Calculated properties

Within r²SCAN, Sc₂Ni₃Cu (space group P6₃/mmc, no. 194) is found to have a calculated bandgap of 0.00 eV. LiMnCl₄ (space group P1̄, no. 2) was studied in r²SCAN+U+rVV10, where its calculated bandgap equals 1.30 eV. Within HSE, Cs₂CoTeO₆ (space group C2/m, no. 12) is found to have a calculated bandgap of 2.90 eV. Within HSE, Sr₂ZnRuO₆ (space group C2/m, no. 12) is found to have a calculated bandgap of 0.58 eV.